Formula  Symmetry  System  Theory  Remark  d_min(Cl–O), q = +5 [Å]  d_min(Cl–O), q = +3 [Å]  d_min(Cl–O), q = +1 [Å]  d_min(Cl–Ti), q = -1 [Å]
anatase TiO2  I41/amd  interstitial Cl  HSE06 hybrid DFT  this charge state isn't settled  1.51  1.62  1.71  2.34